Computed values

r2SCAN gives tetragonal Rb₂KInF₆ a magnitude of e²qQ/h at the K site of 0.212 MHz, a highest nuclear quadrupole resonance frequency of potassium of 0.106 MHz, a principal EFG component V_zz at the In site of 0.77 ×10²¹ V/m², an In-site field-gradient asymmetry parameter of 0.00, a magnitude of e²qQ/h at the In site of 14.4 MHz and a highest nuclear quadrupole resonance frequency of indium of 2.40 MHz.

r2SCAN predicts that LaZnBiO (P4/nmm) has a magnitude of e²qQ/h at the Zn site of 3.56 MHz, a highest nuclear quadrupole resonance frequency of zinc of 1.07 MHz, a principal EFG component V_zz at the Bi site of 12.3 ×10²¹ V/m², a Bi-site field-gradient asymmetry parameter of 0.00, a magnitude of e²qQ/h at the Bi site of 125 MHz and a highest nuclear quadrupole resonance frequency of bismuth of 20.9 MHz.

r2SCAN predicts that Cs₄RbReO₆ (C2/m) has a magnitude of e²qQ/h at the Re site of 106 MHz and a highest nuclear quadrupole resonance frequency of rhenium of 28.8 MHz.

r2SCAN gives orthorhombic perovskite SZO (Pnma) a magnitude of e²qQ/h at the Zr site of 5.19 MHz and a highest nuclear quadrupole resonance frequency of zirconium of 1.51 MHz.

r2SCAN gives V₂Rh₅Ge (Pbam) a magnitude of e²qQ/h at the Ge site of 32.8 MHz and a highest nuclear quadrupole resonance frequency of germanium of 5.42 MHz.

r2SCAN gives Zr5PdBi3 (P63/mcm) a magnitude of e²qQ/h at the Bi site of 87.2 MHz and a highest nuclear quadrupole resonance frequency of bismuth of 14.5 MHz.

r2SCAN predicts that MgIrSb (Pnma) has a magnitude of e²qQ/h at the Sb site of 169 MHz and a highest nuclear quadrupole resonance frequency of antimony of 47.7 MHz.

r2SCAN predicts that Sc4Ir3Zn (I4/mmm) has a magnitude of e²qQ/h at the Zn site of 5.59 MHz and a highest nuclear quadrupole resonance frequency of zinc of 1.68 MHz.

r2SCAN gives La2NiPdC (P4/mmm) a magnitude of e²qQ/h at the Ni site of 25.0 MHz, a highest nuclear quadrupole resonance frequency of nickel of 12.5 MHz, a principal EFG component V_zz at the Pd site of -0.66 ×10²¹ V/m², a Pd-site field-gradient asymmetry parameter of 0.00, a magnitude of e²qQ/h at the Pd site of 10.6 MHz and a highest nuclear quadrupole resonance frequency of palladium of 3.18 MHz.

r2SCAN gives lutetium tantalate (LuTaO₄) (I4₁/a) a magnitude of e²qQ/h at the Ta site of 1700 MHz, a highest nuclear quadrupole resonance frequency of tantalum of 364 MHz, a principal EFG component V_zz at the O site of 1.41 ×10²¹ V/m², an O-site field-gradient asymmetry parameter of 0.11, a magnitude of e²qQ/h at the O site of 0.870 MHz and a highest nuclear quadrupole resonance frequency of oxygen of 0.260 MHz.

r²SCAN+rVV10 predicts that cesium magnesium iodide (CsMgI₃) (P6₃/mmc) has a magnitude of e²qQ/h at the Mg site of 0.398 MHz, a highest nuclear quadrupole resonance frequency of magnesium of 0.119 MHz, a principal EFG component V_zz at the I site of -15.9 ×10²¹ V/m², an I-site field-gradient asymmetry parameter of 0.48, a magnitude of e²qQ/h at the I site of 265 MHz and a highest nuclear quadrupole resonance frequency of iodine of 76.3 MHz.

r2SCAN gives RbBaPaO₄ (I4mm) a magnitude of e²qQ/h at the Ba site of 61.6 MHz, a highest nuclear quadrupole resonance frequency of barium of 30.8 MHz, a principal EFG component V_zz at the Pa site of -7.59 ×10²¹ V/m² and a Pa-site field-gradient asymmetry parameter of 0.00.